First-principles data

Y3O4 in C2/c, No. 15 / DFT (r2SCAN) / mass density: 4.88 g/cm3 / energy relative to competing phases: 59 meV/atom / cohesive energy (E_coh): 7.02 eV atom⁻¹
Ti2ZnGeS6 in Pm, No. 6 / r²SCAN+rVV10 / mass density: 3.43 g/cm3 / energy relative to competing phases: 50 meV/atom / cohesive energy (E_coh): 4.52 eV atom⁻¹ / N(EF): 0.09 per eV per atom
AuCoCuSe3 in P2_1/c, No. 14, without spin polarization / r²SCAN+rVV10 / mass density: 8.86 g/cm3 / cohesive energy (E_coh): 3.69 eV atom⁻¹ / N(EF): 0.523 per eV per atom
Mn2BeTeF4 in P-4, No. 81 / r²SCAN+U / mass density: 3.18 g/cm3 / energy relative to competing phases: 118 meV/atom
V3O5 in Cc, No. 9 / r²SCAN+U / mass density: 4.69 g/cm3 [measured: V3O5 (P2/c): density = 4.73 g/cm³]
AlSc2N3 in P-3m1, No. 164 / DFT (r2SCAN) / mass density: 4.25 g/cm3 / energy relative to competing phases: 138 meV/atom / cohesive energy (E_coh): 6.19 eV atom⁻¹
NaBaTaReO6 in F-43m / DFT (r2SCAN) / mass density: 8.11 g/cm3 / cohesive energy (E_coh): 6.15 eV atom⁻¹ / N(EF): 0.063 per eV per atom
alpha-VNaO3 in C2/c, No. 15 / DFT (r2SCAN) / mass density: 2.92 g/cm3 / cohesive energy (E_coh): 5.36 eV atom⁻¹ [measured: density = 2.91 g/cm³ (α, monoclinic, single crystal, calculated from measured cell, X-ray density)]